1. BiSbSSe2 [P2/m, no. 10]: r2SCAN+D3(BJ)-ATM+SOC excess enthalpy over a mechanical mixture of R-3m Bi2SSe2 and R-3m Sb2SSe2 0.992 meV/atom
2. Co3Pt5(110) surface [P4/mmm, no. 123], 7.6 Å thick film: BEEF-vdW (remark: doubtful: it includes the strain energy of another functional's geometry) specific surface energy 2.1 J/m^2
3. MgCd5Se2Te4 [P3m1, no. 156], Br substituting for Te (site 3 of 4), 1 of 12 replaced: r²SCAN ΔE_sub 0.6 eV
4. MgGa2SnN4 [Pm, no. 6], neutral Mg-on-Sn antisite, relative to the pure elements, supercell of 32 atoms: MACE-MPA-0 (machine-learned potential) E_form 0.5 eV
5. Sc4Au2AgGa(11-20) surface [R-3m, no. 166], 4.7 Å thick film: HSE near-Fermi-level density of states (DOS, window half-width ≈ 0.2 eV) 0.573 states/eV per atom
6. AgZn2AlSe4 [I-42m, no. 121]: HSE theoretical electronic band gap 2.2 eV
7. Cs4N6BrCl [Cmmm, no. 65]: HSE excess enthalpy over a mechanical mixture of P4/mbm Cs2N3Br and P4/mbm Cs2N3Cl 1.302 meV/atom
8. Au2CuSn4 [C2/m], (001) surface, 17.6 Å film: GGA-PBEsol theoretical electronic band gap 0.0 eV
9. Na2Li2SrP2(11-20) surface [R-3m, no. 166], 4.4 Å thick film: HSE theoretical minimum direct band gap 1.147 eV
10. Cr3Mn3O8 [C2/m, no. 12]: HSE (remark: not the ground state) theoretical largest eigenvalue gap in the neighborhood of the Fermi level 2.082 eV, theoretical E_LUMO − E_HOMO 2.082 eV, max. atomic spin moment ms 4.239 μB
11. BaIn2Te4 [Cccm, no. 66], Sb substituting for Te (site 1 of 2), 1 of 16 replaced: HSE a 7.231 angstrom, unit-cell parameter b 12.19 angstrom, cell length c 12.31 angstrom, doped-site bond distance d_avg, averaged over the 2 nearest neighbours 2.834 angstrom, volume change per atom -0.194 %
12. Mg6LaCu2 [P4/mmm, no. 123], Mn substituting for Cu, with 25% manganese: PBEsol+DMFT largest local d moment surviving at long times in the paramagnet 3.512 μB, maximum instantaneous local moment of a d shell 3.629 μB
13. Mg2NiAg [P4/mmm], Au substituting for Ag, 1 in 8: GGA-PBEsol near-Fermi-level density of states (DOS, window half-width ≈ 0.4 eV) 0.414 states/eV per atom
14. YInSe2 [R3m, no. 160]: r²SCAN average electron effective mass 0.49 m_e
15. Al3Ga5P2Sb6 [Pm, no. 6]: GGA-PBEsol average volume per atom 27 Å^3/atom
16. TiMo2SiC4 [P3m1, no. 156], neutral C vacancy (next to 1 Mo and 3 Ti), relative to the pure elements, supercell of 32 atoms: HSE (remark: doubtful: it includes the strain energy of another functional's geometry) E_form 0.6 eV
17. Sr2Pt3AuAs4 [P-4m2, no. 115], neutral Sr-on-Pt antisite (4-fold site), simulation box of 40 atoms: OFR2 near-Fermi-level density of states (DOS, window half-width ≈ 0.4 eV) 0.333 states/eV per atom
18. chalcopyrite MgSiAs2 [I-42d, no. 122], Mn substituting for Mg, 1 of 10 replaced: GGA-PBEsol net spin magnetization integrated over the cell 5 μB, max. atomic spin moment ms 4.062 μB
19. Al2B4N3P3 [C222], neutral P vacancy (next to 4 B), 48-atom cell, from the pure elements: GGA-PBEsol E_form 2.4 eV
20. thortveitite-type Y2Si2O7, Nb substituting for Si, 1 of 6 replaced: HSE a 6.825 angstrom, unit-cell parameter b 9.104 angstrom, cell length c 4.852 angstrom, doped-site bond distance d_avg, averaged over the 4 nearest neighbours 1.916 angstrom, volume change per atom 3.075 %
21. HfV2P(100) surface [Cmcm, no. 63], 5.0 Å thick film: HSE theoretical electronic band gap 0.0 eV
22. LaAg3Al [I4mm, no. 107], Ge substituting for Al, 1 of 5 replaced: MACE-MPA-0 (machine-learned potential) ΔE_sub -0.2 eV
23. Rb4PtAs2(11-20) surface [R-3m, no. 166], 5.8 Å thick film: r²SCAN specific surface energy 0.2 J/m^2
24. Zr3As2 [Pnma, no. 62]: GGA-PBEsol formation energy per atom -1.1 eV atom⁻¹
25. Cs2PdSe2 [Pbam, no. 55]: r²SCAN average electron effective mass 0.78 m_e
26. VNi2Al(110) surface [P4/mmm, no. 123], 3.7 Å thick film: DFT-LDA total magnetic moment per atom 0.2 μB per atom
27. ZrPdSi [P-62m]: PET-OMat-S (machine-learned potential) formation energy per atom -1.0 eV atom⁻¹
28. paramelaconite (Cu4O3), W substituting for Cu (4-fold site), 1 of 16 replaced: r2SCAN+D3(BJ)-ATM near-Fermi-level density of states (DOS, window half-width ≈ 0.4 eV) 0.265 states/eV per atom, spin polarization near the Fermi level -51.38 %, net spin magnetization integrated over the cell 3.404 μB, max. atomic spin moment ms 0.582 μB
29. LaPdCuGa(11-20) surface [R3m, no. 160], 4.3 Å thick film: r²SCAN specific surface energy 1.2 J/m^2
30. YZr3N4 [Pm-3m, no. 221], neutral interstitial C, simulation box of 32 atoms: DFT-LDA near-Fermi-level density of states (DOS, window half-width ≈ 0.4 eV) 0.258 states/eV per atom
31. MgY2F8(001) surface [C2/m, no. 12], 12.9 Å thick film: r²SCAN specific surface energy 0.8 J/m^2
32. Co2AuCuSn4 [P-3m1], (10-10) surface, 3.5 Å film: GGA-PBEsol near-Fermi-level density of states (DOS, window half-width ≈ 0.2 eV) 1.113 states/eV per atom, spin polarization near the Fermi level -46.26 %, max. atomic spin moment ms 0.678 μB